Simulation summary

With r2SCAN, harmonic, we obtain for Ca2Pd2Zn [Immm] (element: Zn) a r2SCAN frequency of the lowest optical mode at Γ (negative values denote imaginary frequencies) of 95 cm⁻¹, a max. phonon frequency at q = 0 (r2SCAN, without NAC) of 209 cm⁻¹, a r2SCAN frequency of the softest cell-doubling mode (imaginary shown as negative) of 55 cm⁻¹, a largest imaginary phonon frequency (r2SCAN, given as negative, 0 if none) of 0 cm⁻¹, a maximum phonon frequency (r2SCAN) of 225 cm⁻¹ and a r²SCAN mean phonon frequency of 133 cm⁻¹.

With r2SCAN, harmonic, we obtain for ErNb3C4 [R-3m] a r2SCAN frequency of the lowest optical mode at Γ (negative values denote imaginary frequencies) of 104 cm⁻¹, a max. phonon frequency at q = 0 (r2SCAN, without NAC) of 689 cm⁻¹, a r2SCAN frequency of the softest cell-doubling mode (imaginary shown as negative) of 68 cm⁻¹, a largest imaginary phonon frequency (r2SCAN, given as negative, 0 if none) of 0 cm⁻¹, a maximum phonon frequency (r2SCAN) of 689 cm⁻¹ and a r²SCAN mean phonon frequency of 357 cm⁻¹.

With r2SCAN, harmonic, we obtain for Mg3V2B2O4 [R-3m] a r2SCAN frequency of the lowest optical mode at Γ (negative values denote imaginary frequencies) of 100 cm⁻¹, a max. phonon frequency at q = 0 (r2SCAN, without NAC) of 961 cm⁻¹, a r2SCAN frequency of the softest cell-doubling mode (imaginary shown as negative) of 57 cm⁻¹, a largest imaginary phonon frequency (r2SCAN, given as negative, 0 if none) of 0 cm⁻¹, a maximum phonon frequency (r2SCAN) of 1001 cm⁻¹ and a r²SCAN mean phonon frequency of 429 cm⁻¹.

Calculations on B1 NbC (element: Nb) with r2SCAN, harmonic yield a r2SCAN frequency of the lowest optical mode at Γ (negative values denote imaginary frequencies) of 512 cm⁻¹, a max. phonon frequency at q = 0 (r2SCAN, without NAC) of 512 cm⁻¹, a r2SCAN frequency of the softest cell-doubling mode (imaginary shown as negative) of 87 cm⁻¹, a largest imaginary phonon frequency (r2SCAN, given as negative, 0 if none) of 0 cm⁻¹, a maximum phonon frequency (r2SCAN) of 649 cm⁻¹ and a r²SCAN mean phonon frequency of 376 cm⁻¹. In the lab, it shows a zone-centre TO phonon of 17 THz (zone-centre optical mode, TO and LO not distinguished).

With r2SCAN, harmonic, we obtain for Li3H2F [Cmc2_1] a r2SCAN frequency of the lowest optical mode at Γ (negative values denote imaginary frequencies) of 125 cm⁻¹, a max. phonon frequency at q = 0 (r2SCAN, without NAC) of 1142 cm⁻¹, a r2SCAN frequency of the softest cell-doubling mode (imaginary shown as negative) of 60 cm⁻¹, a largest imaginary phonon frequency (r2SCAN, given as negative, 0 if none) of 0 cm⁻¹, a maximum phonon frequency (r2SCAN) of 1193 cm⁻¹ and a r²SCAN mean phonon frequency of 540 cm⁻¹.

Calculations on monoclinic CuF2 with harmonic phonons (r2SCAN, with PBEsol's Born charges) yield a r2SCAN frequency of the lowest optical mode at Γ (negative values denote imaginary frequencies) of 67 cm⁻¹, a max. phonon frequency at q = 0 (r2SCAN, without NAC) of 538 cm⁻¹, a r2SCAN frequency of the softest cell-doubling mode (imaginary shown as negative) of 71 cm⁻¹, a largest imaginary phonon frequency (r2SCAN, given as negative, 0 if none) of 0 cm⁻¹, a maximum phonon frequency (r2SCAN) of 562 cm⁻¹ and a r²SCAN mean phonon frequency of 270 cm⁻¹.

Calculations on ordered LiI0.4Br0.6 [I4/mmm] with r2SCAN+D4, harmonic yield a r2SCAN frequency of the lowest optical mode at Γ (negative values denote imaginary frequencies) of 40 cm⁻¹, a max. phonon frequency at q = 0 (r2SCAN, without NAC) of 319 cm⁻¹, a r2SCAN frequency of the softest cell-doubling mode (imaginary shown as negative) of 23 cm⁻¹, a largest imaginary phonon frequency (r2SCAN, given as negative, 0 if none) of 0 cm⁻¹, a maximum phonon frequency (r2SCAN) of 365 cm⁻¹ and a r²SCAN mean phonon frequency of 137 cm⁻¹.

With r2SCAN, harmonic, we obtain for K2SrTa2O7 [I4/mmm] a r2SCAN frequency of the lowest optical mode at Γ (negative values denote imaginary frequencies) of 67 cm⁻¹, a max. phonon frequency at q = 0 (r2SCAN, without NAC) of 810 cm⁻¹, a r2SCAN frequency of the softest cell-doubling mode (imaginary shown as negative) of -23 cm⁻¹, a largest imaginary phonon frequency (r2SCAN, given as negative, 0 if none) of -23 cm⁻¹ and a maximum phonon frequency (r2SCAN) of 912 cm⁻¹.

With r2SCAN, harmonic, we obtain for LiTlO2 [I41/amd] a r2SCAN frequency of the lowest optical mode at Γ (negative values denote imaginary frequencies) of 45 cm⁻¹, a max. phonon frequency at q = 0 (r2SCAN, without NAC) of 455 cm⁻¹, a r2SCAN frequency of the softest cell-doubling mode (imaginary shown as negative) of 16 cm⁻¹, a largest imaginary phonon frequency (r2SCAN, given as negative, 0 if none) of 0 cm⁻¹, a maximum phonon frequency (r2SCAN) of 553 cm⁻¹ and a r²SCAN mean phonon frequency of 237 cm⁻¹.

With r2SCAN+D4, harmonic, we obtain for Ta2O3Cl4 [C2/m] a r2SCAN frequency of the lowest optical mode at Γ (negative values denote imaginary frequencies) of 49 cm⁻¹, a max. phonon frequency at q = 0 (r2SCAN, without NAC) of 837 cm⁻¹, a r2SCAN frequency of the softest cell-doubling mode (imaginary shown as negative) of 8 cm⁻¹, a largest imaginary phonon frequency (r2SCAN, given as negative, 0 if none) of 0 cm⁻¹, a maximum phonon frequency (r2SCAN) of 983 cm⁻¹ and a r²SCAN mean phonon frequency of 266 cm⁻¹.

Calculations on IrSbS [Pca21] (element: Sb) with r2SCAN, harmonic yield a r2SCAN frequency of the lowest optical mode at Γ (negative values denote imaginary frequencies) of 109 cm⁻¹, a max. phonon frequency at q = 0 (r2SCAN, without NAC) of 364 cm⁻¹, a r2SCAN frequency of the softest cell-doubling mode (imaginary shown as negative) of 69 cm⁻¹, a largest imaginary phonon frequency (r2SCAN, given as negative, 0 if none) of 0 cm⁻¹, a maximum phonon frequency (r2SCAN) of 364 cm⁻¹ and a r²SCAN mean phonon frequency of 213 cm⁻¹.

Calculations on LaBi2O3 [P-3m1] with r2SCAN+rVV10, harmonic yield a r2SCAN frequency of the lowest optical mode at Γ (negative values denote imaginary frequencies) of 18 cm⁻¹, a max. phonon frequency at q = 0 (r2SCAN, without NAC) of 693 cm⁻¹, a r2SCAN frequency of the softest cell-doubling mode (imaginary shown as negative) of 11 cm⁻¹, a wavenumber of the largest-magnitude imaginary phonon at the r2SCAN level including dispersion interactions (negative by convention, 0 if none) of 0 cm⁻¹, a maximum phonon frequency (r2SCAN) of 693 cm⁻¹ and a r²SCAN mean phonon frequency of 221 cm⁻¹.

Calculations on LiAlBr4 [Cmcm] with r2SCAN, harmonic yield a r2SCAN frequency of the lowest optical mode at Γ (negative values denote imaginary frequencies) of 33 cm⁻¹, a max. phonon frequency at q = 0 (r2SCAN, without NAC) of 430 cm⁻¹, a r2SCAN frequency of the softest cell-doubling mode (imaginary shown as negative) of 27 cm⁻¹, a largest imaginary phonon frequency (r2SCAN, given as negative, 0 if none) of 0 cm⁻¹, a maximum phonon frequency (r2SCAN) of 448 cm⁻¹ and a r²SCAN mean phonon frequency of 151 cm⁻¹.

With r2SCAN, harmonic, we obtain for SrIn4 [I4/mmm] (element: Sr) a r2SCAN frequency of the lowest optical mode at Γ (negative values denote imaginary frequencies) of -21 cm⁻¹, a max. phonon frequency at q = 0 (r2SCAN, without NAC) of 178 cm⁻¹, a r2SCAN frequency of the softest cell-doubling mode (imaginary shown as negative) of 10 cm⁻¹, a largest imaginary phonon frequency (r2SCAN, given as negative, 0 if none) of -21 cm⁻¹ and a maximum phonon frequency (r2SCAN) of 183 cm⁻¹.

Calculations on AlB2-type ThAl2 with r2SCAN, harmonic yield a r2SCAN frequency of the lowest optical mode at Γ (negative values denote imaginary frequencies) of 148 cm⁻¹, a max. phonon frequency at q = 0 (r2SCAN, without NAC) of 398 cm⁻¹, a r2SCAN frequency of the softest cell-doubling mode (imaginary shown as negative) of 56 cm⁻¹, a largest imaginary phonon frequency (r2SCAN, given as negative, 0 if none) of 0 cm⁻¹, a maximum phonon frequency (r2SCAN) of 412 cm⁻¹ and a r²SCAN mean phonon frequency of 204 cm⁻¹.